formula  space group  system  functional  result
In2GeTe4  I-4m2  -  LDA  electronic DOS in a window of about ±0.2 eV centered on the Fermi energy 0.631 states/eV per atom
VTiNbS6  R3  -  TASK  electronic DOS in a window of about ±0.2 eV centered on the Fermi energy 0.295 states/eV per atom; spin polarization P close to the Fermi level 91.92 %; highest spin moment of any atom 1.700 Bohr magnetons
Mn2CoS2O4  Cm  ε_[010] = +1.6%, uniaxial  rVV10  electronic DOS in a window of about ±0.2 eV centered on the Fermi energy 0.408 states/eV per atom; spin polarization P close to the Fermi level 90.39 %; highest spin moment of any atom 2.626 Bohr magnetons; ΔE vs. the undeformed cell 1.116 meV per atom; longitudinal stress in uniaxial tension (+) or compression (−) 1.916 GPa
CuAgIrBr6  R3  -  r2SCAN+D3(BJ)-ATM  electronic DOS in a window of about ±0.2 eV centered on the Fermi energy 0.695 states/eV per atom